{"compound": "atomic carbon incorporated interstitially just below the (0001)-oriented Ru surface", "system": "C in its lowest-energy position at 2.15–4.3 Å depth, 1.7 atoms nm⁻²", "method": "r2SCAN+rVV10 on rescaled rev-vdW-DF2 geometries", "remark": "the same calculation in rev-vdW-DF2 missed its lab check on pure metals", "C incorporation energy referenced to gaseous CH4 minus 2 H2 (negative means exothermic) [eV]": 3.13, "relative energy vs. surface C [eV]": 1.90}
{"compound": "the gas-phase reaction Si2Cl6 + HF → Si(SiCl3)FCl2 + HCl", "method": "transition-state theory on CCSD(T)//PBE0-D3(BJ)", "remark": "not checked against measurements; the barrier from the reactants' complex may be much higher", "log10 of the pseudo-first-order rate constant in s⁻¹ at 100 Pa of co-reactant and 200 °C": -9.3, "log10 of the pseudo-first-order rate constant in s⁻¹ at 100 Pa of co-reactant and 300 °C": -7.1, "log10 of the pseudo-first-order rate constant in s⁻¹ at 100 Pa of co-reactant and 400 °C": -5.5}
{"compound": "β-SiC", "system": "substitutional palladium impurity at the silicon site, in the q = +2 charge state", "method": "r2SCAN meta-GGA", "on-site IFC of Pd (isotropic) [eV/Å²]": 16.3}
{"compound": "aqueous equilibrium [VO3(OH)]²⁻ ⇌ [VO4]³⁻ + H⁺", "method": "ωB97M-V/SMD//B3LYP-D4 with no outer waters and a literature proton hydration energy", "remark": "this method missed its lab check; the method's mean absolute error on like measurements is 4.1 log units", "dissociation constant (pKa, 25 °C)": 24.1, "standard Gibbs free energy of reaction at 25 °C [kJ mol⁻¹]": 137.7}